DFT results

At the GGA-PBEsol level, CoNiPt₂ [#187] (remark: doubtful: two programs disagree under PBEsol) shows an average DOS within approximately ±0.2 eV of the Fermi level of 1.262 states/eV per atom.
At the GFN1-xTB (tight binding) level, Ti₂S₃ [#148] (+3% uniaxial strain along [11-20], other dimensions held) (remark: doubtful: it relaxed to a cell whose proportions differ from the given one's by over 8%) shows an average DOS within approximately ±0.2 eV of the Fermi level of 4.091 states/eV per atom, a strain energy per atom of 6.300 meV/atom and a longitudinal stress in uniaxial tension (+) or compression (−) of 3.271 GPa.
According to TPSS, Ru₂Si [#225] has an average DOS within approximately ±0.2 eV of the Fermi level of 1.127 states/eV per atom and a mean carrier speed at the Fermi energy of 4.949 10⁵ m/s.
At the r²SCAN level, Ti [Fm-3m] shows an average DOS within approximately ±0.2 eV of the Fermi level of 1.565 states/eV per atom, a mean carrier speed at the Fermi energy of 3.471 10⁵ m/s, an arithmetic mean of the Voigt and Reuss shear moduli of 39.90 GPa, a Hill-averaged Young's modulus of 106.9 GPa, a C11 of 136.5 GPa and a C12 of 98.46 GPa. Experiment gives Ti (P63/mmc) a shear modulus of 44.8 GPa (99.0% Ti). Experiment gives Ti (hcp, P63/mmc) a Young's modulus of 120 GPa.
According to r²SCAN+D3(BJ), Hf₃S₄Te₂ [#164] has an average DOS within approximately ±0.2 eV of the Fermi level of 0.193 states/eV per atom.
At the SG4 level, Ir₃Al [#140] (+2% biaxial strain in the (001) plane, other dimensions held) shows an average DOS within approximately ±0.2 eV of the Fermi level of 0.842 states/eV per atom, a strain energy per atom of 22.54 meV/atom and an average in-plane stress (tensile positive) of 12.31 GPa.
At the SG4 level, Zr₄C₂SO [#166] shows an average DOS within approximately ±0.2 eV of the Fermi level of 0.266 states/eV per atom.
At the PBEsol+SOC level, URuGa₅ [#123] (remark: not the ground state; doubtful) shows an average DOS within approximately ±0.2 eV of the Fermi level of 0.931 states/eV per atom, a maximum local spin moment of 0.645 Bohr magnetons and a maximum absolute local orbital moment of 0.583 Bohr magnetons.